First-principles data

| formula | space group | system | method | remark | result | experiment |
|---|---|---|---|---|---|---|
| ordered Cs0.5K0.5NaTe | P4mm, tetragonal | (110)-plane biaxial strain: -1.2% | hybrid DFT (HSE06) | - | calculated minimum vertical band gap 2.763 eV; energy difference ΔE with respect to the unstrained lattice 1.112 meV/atom; mean in-plane stress (negative in compression) -0.397 GPa | - |
| RbScIn2Cl6 (rubidium scandium indium chloride) | R3, rhombohedral | - | DFT (PBEsol) | doubtful | me* 2.87 m₀ | - |
| ordered Ge0.25Sn0.625Si0.125 | Cmm2, orthorhombic | - | DFT (LDA) | - | lowest Γ-point phonon frequency excluding acoustic modes (imaginary reported as negative) 45.54 1/cm | - |
| ordered Al0.5In0.5N | Pmc2_1, orthorhombic | - | hybrid DFT (HSE06) | - | calculated minimum vertical band gap 2.515 eV | Al0.5In0.5N (alloy, wurtzite, P63mc): optical gap = 2.56 eV (film, sputtered on sapphire, degenerate n-type 10^20-10^21 cm-3, Burstein-Moss shifted) |
| lithium gallium disulfide | P-4m2, tetragonal | - | B3LYP | - | calculated energy gap 3.7 eV | LiGaS2 (Pna21): band gap = 4.15 eV |
| RuCuZn2 | P4/mmm | - | hybrid DFT (HSE06) | - | atomic volume 13 Å3/atom | - |
| Co3PtGeSi3 | R3, rhombohedral | lattice parameters set to Co3NiGeSi3 values | DFT (PBEsol) | without LO-TO splitting | maximum zone-center phonon frequency (no LO-TO splitting) 437 1/cm | - |
| Mg2ZnO3 (magnesium zinc oxide) | Immm, orthorhombic | at 8 gigapascals | HSE06+BSE | - | index of refraction at 589 nm (excitons included) 1.935 | - |